Calculated properties

rev-vdW-DF2 run on hexagonal S₂Te₂VW in P-6m2, opposite spins on successive (0001) layers finished: average DOS within approximately ±0.4 eV of the Fermi level = 0.641 states/eV per atom, highest spin moment of any atom = 0.502 μ_B, energy relative to the solution obtained from ferromagnetic initial spins = -0.60 meV per V atom
rev-vdW-DF2 run on rhombohedral AsSb₃Te₃ in R-3m (remark: doubtful) finished: average DOS within approximately ±0.4 eV of the Fermi level = 0.209 states/eV per atom
LDA run on monoclinic Co₄Ge₄V₃W in Pm finished: average DOS within approximately ±0.4 eV of the Fermi level = 0.890 states/eV per atom
SCAN+rVV10 run on tetragonal Ga₂Y₃Zn in I4/mmm finished: average DOS within approximately ±0.4 eV of the Fermi level = 0.550 states/eV per atom
GGA-PBEsol run on In2Al4N3As3 in P3m1, on the lattice of Ga2Al4N3As3 finished: average DOS within approximately ±0.4 eV of the Fermi level = 0.134 states/eV per atom
HSE12s run on tetragonal Mg₄Pd₃Pt₃Ta₂ in P4/mmm finished: average DOS within approximately ±0.4 eV of the Fermi level = 0.355 states/eV per atom
mBEEF run on SrFeN2 in Cmce, +2.25% biaxial strain in the (100) plane, other dimensions held finished: average DOS within approximately ±0.4 eV of the Fermi level = 0.601 states/eV per atom
r²SCAN+SOC run on tetragonal AuCuLi₈ in I4₁/a, under biaxial strain of +1% in the (001) plane, other dimensions fixed finished: average DOS within approximately ±0.4 eV of the Fermi level = 0.342 states/eV per atom
OFR2 run on monoclinic AgAu₈Si₂ in C2/m finished: average DOS within approximately ±0.4 eV of the Fermi level = 0.294 states/eV per atom
GGA-PBEsol run on VPt2Al4 in R-3m, +3% uniaxial strain along [1-100] (remark: not the ground state) finished: average DOS within approximately ±0.4 eV of the Fermi level = 0.503 states/eV per atom, E(ε) − E(0) = 9.060 meV/atom, applied uniaxial stress (σ > 0 for tension) = 6.183 GPa
r²SCAN+rVV10 run on orthorhombic Fe₆In₂Pb₃Sn in Imm2, under an applied pressure of 3 GPa (remark: not the ground state) finished: average DOS within approximately ±0.4 eV of the Fermi level = 0.523 states/eV per atom, spin polarization near E_F = -26.54 %, highest spin moment of any atom = 2.595 μ_B
GGA-PBEsol run on monoclinic Al₈CoIrPt₄ in C2/m, biaxial ε_∥ = -0.8%, (010) plane finished: average DOS within approximately ±0.4 eV of the Fermi level = 0.198 states/eV per atom, E(ε) − E(0) = 1.935 meV/atom, mean biaxial stress (tension positive) = -2.671 GPa
vdW-DF-cx run on orthorhombic Mo₃Se₆Te₂Ti in Imm2, under an applied pressure of 4 GPa finished: average DOS within approximately ±0.4 eV of the Fermi level = 0.406 states/eV per atom
HSE run on NbCo2 in P63/mmc finished: average DOS within approximately ±0.4 eV of the Fermi level = 0.437 states/eV per atom, spin polarization near E_F = 9.36 %, highest spin moment of any atom = 2.199 μ_B
GGA-PBEsol run on orthorhombic Au₉CuNi₂ in Cmmm finished: average DOS within approximately ±0.4 eV of the Fermi level = 0.559 states/eV per atom, G_VRH = 35.64 GPa, aggregate Young's modulus Y (VRH) = 100.3 GPa, Hill-averaged Poisson ratio = 0.407, isotropic aggregate V_P = 3.602 km s⁻¹, polycrystalline shear wave velocity = 1.426 km s⁻¹
r²SCAN run on orthorhombic MoNbTaW in Cmmm finished: average DOS within approximately ±0.4 eV of the Fermi level = 0.726 states/eV per atom, total energy with respect to the P4mm-ordered phase = 0.664 meV/atom
BEEF-vdW run on orthorhombic Al₆Ni₅ in Immm finished: average DOS within approximately ±0.4 eV of the Fermi level = 0.414 states/eV per atom
r²SCAN run on orthorhombic CeCuHf₂N₄ in Cmcm, biaxial ε_∥ = +0.8%, (001) plane finished: average DOS within approximately ±0.4 eV of the Fermi level = 0.326 states/eV per atom, spin polarization near E_F = 75.21 %, highest spin moment of any atom = 0.640 μ_B, E(ε) − E(0) = 2.335 meV/atom, mean biaxial stress (tension positive) = 3.807 GPa
HISS run on Be8HfTi3 in Fmmm, on the lattice of Be8HfZr3 finished: average DOS within approximately ±0.4 eV of the Fermi level = 0.492 states/eV per atom
r²SCAN run on UAu2Sn in R-3m, +2.25% uniaxial strain along [1-100] finished: average DOS within approximately ±0.4 eV of the Fermi level = 0.528 states/eV per atom, highest spin moment of any atom = 2.404 μ_B
r²SCAN+SOC run on Ba5ZnCd5 in Amm2, +1% biaxial strain in the (001) plane finished: average DOS within approximately ±0.4 eV of the Fermi level = 0.866 states/eV per atom
MS-B86bl run on trigonal HfMg₃Rh₈ in P3m1 finished: average DOS within approximately ±0.4 eV of the Fermi level = 0.691 states/eV per atom
GGA-PBEsol run on tetragonal Cu₂La₃O₇ in I4/mmm, fixed La₃Pd₂O₇ cell finished: average DOS within approximately ±0.4 eV of the Fermi level = 0.214 states/eV per atom
GGA-PBEsol run on orthorhombic Fe₅In₂Si in Fmmm, fixed Fe₅Al₂Si cell finished: average DOS within approximately ±0.4 eV of the Fermi level = 0.901 states/eV per atom, highest spin moment of any atom = 2.035 μ_B
MGGAC run on cubic Ni₂Sc₂Se₇ in Fd-3m finished: average DOS within approximately ±0.4 eV of the Fermi level = 0.335 states/eV per atom
LDA run on hexagonal Mo₂Se₈TaW in P-6m2 finished: average DOS within approximately ±0.4 eV of the Fermi level = 0.209 states/eV per atom
GGA-PBEsol run on tetragonal Au₉InSn₂ in P4/mmm finished: average DOS within approximately ±0.4 eV of the Fermi level = 0.348 states/eV per atom
rSCAN run on VNiSi in Pnma finished: average DOS within approximately ±0.4 eV of the Fermi level = 0.731 states/eV per atom
r²SCAN run on orthorhombic HfNb₃O₈ in Pmmm, fixed Nb₃VO₈ cell finished: average DOS within approximately ±0.4 eV of the Fermi level = 0.429 states/eV per atom
GGA-PBEsol run on rhombohedral Ni₃Pd₃Pt₂ in R3m, NM calculation finished: average DOS within approximately ±0.4 eV of the Fermi level = 1.970 states/eV per atom, energy with respect to the ferromagnetically initialized state = 61.75 meV per Ni atom
optB86b-vdW run on orthorhombic Ag₃Hf₃Hg₂MgTi₃ in Cmm2, +1% strain applied along the [010] axis finished: average DOS within approximately ±0.4 eV of the Fermi level = 0.655 states/eV per atom
LDA run on hexagonal AlFe₆GaSi₄ in P6/mmm finished: average DOS within approximately ±0.4 eV of the Fermi level = 0.600 states/eV per atom, spin polarization near E_F = -50.45 %, highest spin moment of any atom = 1.593 μ_B